[HSEsol] Al11 Ca8 Ga1 Pt16 Si4 [Imm2, orthorhombic]: average DOS within approximately ±0.4 eV of the Fermi level = 0.378 states/eV per atom
[r2SCAN] Sc6Zn5Sn, (010) film, about 7 Å thick ({110} on the underlying cubic axes), with Zr for the outermost Sc: average DOS within approximately ±0.2 eV of the Fermi level = 1.028 states/eV per atom